{"compound": "magnesium tin selenide (MgSnSe3)", "space_group": "R-3, rhombohedral", "method": "PBEsol", "c33 [GPa]": 82.63, "c44 [GPa]": 17.76, "Poisson's ratio (Voigt–Reuss–Hill average)": 0.339, "longitudinal wave velocity of the polycrystalline aggregate [km s⁻¹]": 4.093, "vt (polycrystal) [km s⁻¹]": 2.020, "Debye temperature from elastic constants [K]": 233.1}
{"compound": "Al3BN2P2", "space_group": "P-4m2, tetragonal", "method": "HISS", "c33 [GPa]": 239.9, "c44 [GPa]": 146.0, "Poisson's ratio (Voigt–Reuss–Hill average)": 0.229, "Vickers hardness HV from an empirical formula [GPa]": 16.72, "longitudinal wave velocity of the polycrystalline aggregate [km s⁻¹]": 10.28, "vt (polycrystal) [km s⁻¹]": 6.098}
{"compound": "LaNiGa5 intermetallic", "space_group": "P4/mmm, tetragonal", "method": "PBEsol", "c33 [GPa]": 165.0, "c44 [GPa]": 41.10, "Poisson's ratio (Voigt–Reuss–Hill average)": 0.251, "longitudinal wave velocity of the polycrystalline aggregate [km s⁻¹]": 4.627, "vt (polycrystal) [km s⁻¹]": 2.670, "Debye temperature from elastic constants [K]": 335.2}
{"compound": "LaCo4Al3 intermetallic", "space_group": "R-3m, rhombohedral", "method": "PBEsol", "c33 [GPa]": 156.2, "c44 [GPa]": 12.01, "Poisson's ratio (Voigt–Reuss–Hill average)": 0.374}
{"compound": "strontium magnesium gold silicide (SrMgAu2Si2)", "space_group": "P-3m1, trigonal", "method": "HSE06", "c33 [GPa]": 92.49, "c44 [GPa]": 32.99, "Poisson's ratio (Voigt–Reuss–Hill average)": 0.269, "longitudinal wave velocity of the polycrystalline aggregate [km s⁻¹]": 4.207, "vt (polycrystal) [km s⁻¹]": 2.366, "Debye temperature from elastic constants [K]": 287.3}
{"compound": "Ta2TiSiC4", "space_group": "P3m1, trigonal", "method": "PBEsol", "c33 [GPa]": 345.9, "c44 [GPa]": 51.68, "Poisson's ratio (Voigt–Reuss–Hill average)": 0.332, "longitudinal wave velocity of the polycrystalline aggregate [km s⁻¹]": 6.186, "vt (polycrystal) [km s⁻¹]": 3.105, "Debye temperature from elastic constants [K]": 444.7}
{"compound": "zirconium molybdenum aluminum nitride (ZrMo2AlN4)", "space_group": "P3m1, trigonal", "method": "PBEsol", "c33 [GPa]": 456.3, "c44 [GPa]": 32.94, "Poisson's ratio (Voigt–Reuss–Hill average)": 0.394, "longitudinal wave velocity of the polycrystalline aggregate [km s⁻¹]": 6.626, "vt (polycrystal) [km s⁻¹]": 2.775, "Debye temperature from elastic constants [K]": 405.7}
{"compound": "Co3PdGeSi3", "space_group": "R3", "method": "PBEsol", "c33 [GPa]": 334.1, "c44 [GPa]": 81.09, "Poisson's ratio (Voigt–Reuss–Hill average)": 0.320, "longitudinal wave velocity of the polycrystalline aggregate [km s⁻¹]": 6.362, "vt (polycrystal) [km s⁻¹]": 3.276, "Debye temperature from elastic constants [K]": 481.0}
{"compound": "vanadium niobium tungsten carbide (VNbWC3)", "space_group": "I4mm, tetragonal", "method": "PBEsol", "c33 [GPa]": 686.6, "c44 [GPa]": 157.3, "Poisson's ratio (Voigt–Reuss–Hill average)": 0.241, "longitudinal wave velocity of the polycrystalline aggregate [km s⁻¹]": 7.788, "vt (polycrystal) [km s⁻¹]": 4.548, "Debye temperature from elastic constants [K]": 694.9}
{"compound": "copper lithium iodide (Cu4LiI5)", "space_group": "R-3m, rhombohedral", "method": "GFN1-xTB (tight binding)", "c33 [GPa]": 91.34, "c44 [GPa]": 29.42, "Poisson's ratio (Voigt–Reuss–Hill average)": 0.304, "longitudinal wave velocity of the polycrystalline aggregate [km s⁻¹]": 4.030, "vt (polycrystal) [km s⁻¹]": 2.140, "Debye temperature from elastic constants [K]": 244.8}
{"compound": "AuY2LiO2Te2", "space_group": "P-4m2, tetragonal", "method": "PBEsol", "c33 [GPa]": 99.80, "c44 [GPa]": 28.30, "Poisson's ratio (Voigt–Reuss–Hill average)": 0.293, "longitudinal wave velocity of the polycrystalline aggregate [km s⁻¹]": 4.107, "vt (polycrystal) [km s⁻¹]": 2.220, "Debye temperature from elastic constants [K]": 275.7}
{"compound": "rubidium lithium platinum fluoride (RbLiPtF6)", "space_group": "P312, trigonal", "method": "PBEsol", "c33 [GPa]": 42.95, "c44 [GPa]": 13.28, "Poisson's ratio (Voigt–Reuss–Hill average)": 0.311, "longitudinal wave velocity of the polycrystalline aggregate [km s⁻¹]": 3.046, "vt (polycrystal) [km s⁻¹]": 1.596, "Debye temperature from elastic constants [K]": 208.5}
{"compound": "LuSc5N6", "space_group": "P-3m1", "method": "PBEsol", "c33 [GPa]": 428.1, "c44 [GPa]": 160.9, "Poisson's ratio (Voigt–Reuss–Hill average)": 0.190, "longitudinal wave velocity of the polycrystalline aggregate [km s⁻¹]": 8.511, "vt (polycrystal) [km s⁻¹]": 5.267, "Debye temperature from elastic constants [K]": 767.4}
{"compound": "YNaSSe", "space_group": "R3m, rhombohedral", "method": "PBEsol", "c33 [GPa]": 63.13, "c44 [GPa]": 24.87, "Poisson's ratio (Voigt–Reuss–Hill average)": 0.234, "longitudinal wave velocity of the polycrystalline aggregate [km s⁻¹]": 4.603, "vt (polycrystal) [km s⁻¹]": 2.711, "Debye temperature from elastic constants [K]": 312.4}
{"compound": "beryllium silver bromide (BeAg2Br4)", "space_group": "I-42m, tetragonal", "method": "GFN1-xTB (tight binding)", "c33 [GPa]": 30.25, "c44 [GPa]": 5.94, "maximum phonon frequency at Γ (simulation cell) [1/cm]": 522.7, "Poisson's ratio (Voigt–Reuss–Hill average)": 0.391, "longitudinal wave velocity of the polycrystalline aggregate [km s⁻¹]": 2.369, "vt (polycrystal) [km s⁻¹]": 1.001}
{"compound": "V2HfCN2", "space_group": "I4mm, tetragonal", "method": "PBEsol", "c33 [GPa]": 465.0, "c44 [GPa]": 131.6, "direction-averaged ωp [eV]": 5.420, "ωp (basal plane) [eV]": 6.530, "intraband plasma frequency ωp (E ∥ c) [eV]": 1.688, "direction-averaged ρλ [10⁻¹⁶ Ω m²]": 7.552}
{"compound": "Ta2P3", "space_group": "P-6m2", "method": "PBEsol", "c33 [GPa]": 437.4, "c44 [GPa]": 103.8, "Poisson's ratio (Voigt–Reuss–Hill average)": 0.274, "longitudinal wave velocity of the polycrystalline aggregate [km s⁻¹]": 5.480, "vt (polycrystal) [km s⁻¹]": 3.059, "Debye temperature from elastic constants [K]": 399.1}
{"compound": "LiAu2ZnAl intermetallic", "space_group": "P3m1, trigonal", "method": "PBEsol", "c33 [GPa]": 232.6, "c44 [GPa]": 25.29, "direction-averaged ωp [eV]": 7.029, "ωp (basal plane) [eV]": 6.718, "intraband plasma frequency ωp (E ∥ c) [eV]": 7.615, "direction-averaged ρλ [10⁻¹⁶ Ω m²]": 10.19}
{"compound": "calcium tantalum oxide (CaTa2O6)", "space_group": "P4/mmm, tetragonal", "method": "SOGGA", "c33 [GPa]": 477.4, "c44 [GPa]": 53.01, "Poisson's ratio (Voigt–Reuss–Hill average)": 0.304, "longitudinal wave velocity of the polycrystalline aggregate [km s⁻¹]": 7.054, "vt (polycrystal) [km s⁻¹]": 3.741, "Debye temperature from elastic constants [K]": 524.4}
{"compound": "barium zirconium tin nitride (Ba2ZrSnN4)", "space_group": "I-4, tetragonal", "method": "optB88-vdW", "c33 [GPa]": 68.42, "c44 [GPa]": 37.98, "Poisson's ratio (Voigt–Reuss–Hill average)": 0.339, "longitudinal wave velocity of the polycrystalline aggregate [km s⁻¹]": 4.527, "vt (polycrystal) [km s⁻¹]": 2.234, "Debye temperature from elastic constants [K]": 275.8}
{"compound": "strontium nickel tin germanide (SrNiSn2Ge)", "space_group": "I4mm, tetragonal", "method": "PBEsol", "c33 [GPa]": 118.5, "c44 [GPa]": 36.92, "direction-averaged ωp [eV]": 4.027, "ωp (basal plane) [eV]": 4.169, "intraband plasma frequency ωp (E ∥ c) [eV]": 3.728, "direction-averaged ρλ [10⁻¹⁶ Ω m²]": 21.00}
{"compound": "titanium tungsten silicide (Ti2WSi2)", "space_group": "P4/mbm, tetragonal", "method": "PBEsol", "c33 [GPa]": 252.1, "c44 [GPa]": 145.2, "Poisson's ratio (Voigt–Reuss–Hill average)": 0.231, "longitudinal wave velocity of the polycrystalline aggregate [km s⁻¹]": 6.835, "vt (polycrystal) [km s⁻¹]": 4.040, "Debye temperature from elastic constants [K]": 547.5}
{"compound": "Ru5Ni", "space_group": "P4/mmm", "method": "HSE06", "c33 [GPa]": 456.6, "c44 [GPa]": 245.9, "Poisson's ratio (Voigt–Reuss–Hill average)": 0.256, "longitudinal wave velocity of the polycrystalline aggregate [km s⁻¹]": 6.906, "vt (polycrystal) [km s⁻¹]": 3.957, "Debye temperature from elastic constants [K]": 558.9}
{"compound": "cadmium platinum hydride (CdPtH6)", "space_group": "R-3, rhombohedral", "method": "PBEsol", "c33 [GPa]": 85.68, "c44 [GPa]": 10.62, "Poisson's ratio (Voigt–Reuss–Hill average)": 0.321, "longitudinal wave velocity of the polycrystalline aggregate [km s⁻¹]": 2.605, "vt (polycrystal) [km s⁻¹]": 1.338, "Debye temperature from elastic constants [K]": 214.8}